Calculated properties

KCuH2O2 (space group Amm2), at 6 GPa by GGA-PBE (remark: doubtful) => density of states within about 0.2 eV of the Fermi level 0.086 states/eV per atom